DFT results

The (110) surface of La5As4Bi (space group I4/mmm) (12.4 Å film) was studied in DFT-PBEsol, where its E_vac − E_F equals 3.77 eV.
Within DFT-PBEsol, the (111) surface of Cr2Pt6B (space group Fm-3m) (4.6 Å film) is found to have an E_vac − E_F of 5.50 eV.
Within vdW-DF2, a film, in (11-20) orientation, of Mg2Pd3Sb (thickness: approx. 9 Å, indexing: ordered cell, substitution: Li for outermost Mg) is found to have an E_vac − E_F of 4.55 eV.
Within DFT-PBEsol, AgCu2Sn4(10-11) (space group R-3m, #166) (thickness t = 3.7 Å) is found to have an E_vac − E_F of 4.37 eV.
ZrInSn(001) (space group Cmcm, #63) (thickness t = 6.2 Å) was studied in v2-sregTM, where its E_vac − E_F equals 4.05 eV.
A film, in (010) orientation, of Sc3Ta2NbC6 (~14 Å slab cut parallel to the {11-20} planes of the hexagonal parent structure) was studied in DFT (LDA), where its E_vac − E_F equals 3.80 eV.
Within optB86b-vdW, HfPdAgAl(110) (space group F-43m, #216) (thickness t = 13.6 Å) is found to have an E_vac − E_F of 4.42 eV.
CaAg3In(100) (space group I4mm, #107) (thickness t = 8.2 Å) was studied in DFT-r2SCAN, where its E_vac − E_F equals 3.73 eV.